DFT results

DFT (r2SCAN) run on Pr2AuP3 (Pnma) finished: elastic stiffness C44 = 45.0 GPa, elastic stiffness C55 = 50.8 GPa, elastic stiffness C66 = 41.3 GPa